4H-SiC, interstitial Au diffusion, path: the lowest for long-range travel within one plane, charge +1 / HSE06 (remark: a rival form or path lies close; not checked against measurements) / lowest principal value of the saddle's elastic dipole less the ground state's orientation average (positive if it expands the crystal): -7.7 eV / middle principal value of the saddle's elastic dipole less the ground state's orientation average (positive if it expands the crystal): 0.1 eV / highest principal value of the saddle's elastic dipole less the ground state's orientation average (positive if it expands the crystal): 19.6 eV